[r²SCAN] PdZnIn [#63]: D_calc = 9.18 g/cm3, energy above the convex hull of competing phases = 27 meV/atom, cohesive energy (E_coh) = 3.10 eV per atom, DOS at the Fermi level = 0.27 per eV per atom
[r²SCAN] NaLiAg2Ge2 [Imm2]: net magnetic moment μ = 0.00 μ_B/atom
[r²SCAN] SrCu3Sb2 [#12]: current spin polarization P (majority minus minority) = 0.00 %, ωp,min over all directions = 1.92 eV, largest principal plasma frequency = 3.91 eV, ρ × λ = 29.8 10⁻¹⁶ Ω m², resistivity–mean free path product along the most favorable axis = 20.0 10⁻¹⁶ Ω m², ρ × λ (worst-case axis) = 67.2 10⁻¹⁶ Ω m²
[HSE06 with spin-orbit coupling where it matters, at 300 K] HgCd2Te2S [Cmc21]: density of states effective mass of holes calculated with the HSE06 hybrid functional = 0.67 mₑ